Simulation summary

With HSE06 fit to orders, we obtain for Fe3O4 (iron(II,III) oxide) [C2/m] (transition: Néel) a Weiss temperature θ from exchange constants fitted to HSE06 spin-configuration energies of -818 K.
Experiment gives CuCrO2 (R-3m) a Curie-Weiss temperature of -199 K. Calculations on delafossite cuprous chromite (transition: Néel) with HSE06 fit to orders yield a Weiss temperature θ from exchange constants fitted to HSE06 spin-configuration energies of -83 K.
With HSE06 fit to orders, we obtain for Cs4BiCu6SbF22 [Cm] (transition: either) a Weiss temperature θ from exchange constants fitted to HSE06 spin-configuration energies of -102 K.
Calculations on LiNiOF [Pmc21] (transition: Néel) with HSE06 fit to orders yield a Weiss temperature θ from exchange constants fitted to HSE06 spin-configuration energies of 5 K.
Measurements on MnO2 (P42/mnm) find a Curie-Weiss temperature of -783 K (β (rutile), single crystal, Curie-Weiss fit above the Néel temperature, magnetic susceptibility). With HSE06 fit to orders, we obtain for beta-manganese dioxide [P42/mnm] (transition: Néel) a Weiss temperature θ from exchange constants fitted to HSE06 spin-configuration energies of -149 K.
Calculations on LaCu2O4 [C2/c] (transition: Curie) with HSE06 fit to orders (remark: from a doubtful fit) yield a Weiss temperature θ from exchange constants fitted to HSE06 spin-configuration energies of 10 K.
Calculations on TiRuO4 [Pmn21] (transition: Néel) with HSE06 fit to orders yield a Weiss temperature θ from exchange constants fitted to HSE06 spin-configuration energies of -799 K.
With HSE06 fit to orders, we obtain for NaCuNi3O8 [R-3m] (transition: Néel) a Weiss temperature θ from exchange constants fitted to HSE06 spin-configuration energies of -112 K.
Calculations on ZnMn3O4 [P-43m] (transition: Néel) with HSE06 fit to orders yield a Weiss temperature θ from exchange constants fitted to HSE06 spin-configuration energies of -879 K.
With HSE06 fit to orders, we obtain for Fe3CrO6 [Cm] (transition: Curie) a Weiss temperature θ from exchange constants fitted to HSE06 spin-configuration energies of -1066 K.
With HSE06 fit to orders, we obtain for Fe6WO12 [R-3] (transition: Néel) a Weiss temperature θ from exchange constants fitted to HSE06 spin-configuration energies of -576 K.
With HSE06 fit to orders, we obtain for hexagonal FeInO3 (transition: Néel) a Weiss temperature θ from exchange constants fitted to HSE06 spin-configuration energies of -1038 K.
Calculations on Mn2MoO5 [I41/amd] (transition: Néel) with HSE06 fit to orders yield a Weiss temperature θ from exchange constants fitted to HSE06 spin-configuration energies of -263 K.
With HSE06 fit to orders, we obtain for NiFe2O4 [C2/m] (transition: Curie) a Weiss temperature θ from exchange constants fitted to HSE06 spin-configuration energies of -893 K.
Calculations on FeGaO3 (gallium ferrite) [C2/m] (transition: Curie) with HSE06 fit to orders yield a Weiss temperature θ from exchange constants fitted to HSE06 spin-configuration energies of -1057 K.
With HSE06 fit to orders, we obtain for Mo2O5 (molybdenum pentoxide) [C2/m] (transition: Néel) a Weiss temperature θ from exchange constants fitted to HSE06 spin-configuration energies of -274 K.